DFT results

crystal; space group; functional; remark; ΔH_mix relative to LaLuO3 (Pnma) and YLuO3 (Pnma) [meV atom⁻¹]
LaYLu2O6; Pmn21; hybrid DFT (HSE06); doubtful: it includes the strain energy of another functional's geometry; 4.025